DFT results

Compound; Space group; System; Functional; Remark; Result
copper germanium telluride (Cu2GeTe3); Imm2; -1% biaxial strain in the (010) plane; LDA; -; DOS within ~0.2 eV of E_F 0.172 states/eV per atom
Cr1 Rh3; Pm-3m; -; rVV10; -; "DOS within ~0.2 eV of E_F 1.010 states/eV per atom; Fermi velocity averaged over the Fermi surface 4.564 10⁵ m/s; spin polarisation near the Fermi level 36.99 %; largest on-site spin moment 1.880 μ_B"
Bi2 In2 Sn1; C2/m; -; r2SCAN+SOC; doubtful; DOS within ~0.2 eV of E_F 0.459 states/eV per atom
Cu2 Eu1 Sn2; C2/m; on the lattice of CaCu2Sn2; r2SCAN; doubtful; DOS within ~0.2 eV of E_F 0.954 states/eV per atom
Cu1 Mo3 Nb3 Ru1; Pmm2; -; r2SCAN; -; DOS within ~0.2 eV of E_F 0.790 states/eV per atom
Ni5 Ta1; P-62m; on the lattice of VNi5; HSE06; -; DOS within ~0.2 eV of E_F 0.512 states/eV per atom
C2 Ge1 Sc6 Si1; Fm-3m; -; v2-sregTM; -; DOS within ~0.2 eV of E_F 0.470 states/eV per atom
Ca1 La1 S2; P4/mmm; -; HSE12s; -; "DOS within ~0.2 eV of E_F 0.272 states/eV per atom; Fermi velocity averaged over the Fermi surface 8.693 10⁵ m/s"
Ti2VSn; P4/mmm; on the lattice of Ti2TaSn; MS-B86bl; -; "DOS within ~0.2 eV of E_F 0.837 states/eV per atom; Fermi velocity averaged over the Fermi surface 2.916 10⁵ m/s"
Ir1 Ni1 Rh1 Ta1; Pmmm; -; PBEsol; -; "DOS within ~0.2 eV of E_F 0.795 states/eV per atom; Fermi velocity averaged over the Fermi surface 2.885 10⁵ m/s; G_H 148.3 GPa; E_VRH 380.7 GPa; Drude plasma energy ħω_p averaged over directions 4.392 eV; (ρλ)_avg over directions 9.809 10⁻¹⁶ Ω m²"
Al1 O2 V1; R-3m; -; HSE06; doubtful: the cells may be in different spin or electronic states, so their differences needn't come from the stated change; "DOS within ~0.2 eV of E_F 0.378 states/eV per atom; Fermi velocity averaged over the Fermi surface 3.846 10⁵ m/s"
Ga1 Sn2 Zr1; I4/mmm; -; r2SCAN; -; "DOS within ~0.2 eV of E_F 0.669 states/eV per atom; Fermi velocity averaged over the Fermi surface 4.688 10⁵ m/s"